DFT results

Compound & Space group & System & Functional & Remark & Result \\
\hline
CaF2 & Fm-3m & Tb on Ca's site, in the growth that favours it most & r2SCAN with HSE06 band edges & further charges may be stable & formation energy in the +1 charge state with the Fermi level at the valence band maximum -7.32 eV; formation energy in the -1 charge state with the Fermi level at the valence band maximum 10.70 eV \\
(100)-oriented SrPtIn$_{2}$ surface & No. 63 & SrPtIn$_{2}$ termination above SrPtIn$_{2}$ & r²SCAN & - & change in distance of the outermost Sr atoms from the slab midplane on relaxation -0.05 Å; change in distance of the outermost Pt atoms from the slab midplane on relaxation -0.21 Å; change in distance of the outermost In atoms from the slab midplane on relaxation 0.04 Å \\